Calculated properties

- Hg3SSe2 (#156), uniaxial strain ε = -0.8% along [11-20]: PET-MAD-S 1.6 (machine-learned potential) energy relative to the unstrained cell 0.230 meV/atom, uniaxial stress, positive in tension -0.314 GPa
- TaNbCo4Al6 (#139): LDA density of states within about 0.4 eV of the Fermi level 0.515 states/eV per atom, energy of mixing from NbCo2Al3 and TaCo2Al3 in the P4/mmm structure 1.433 meV/atom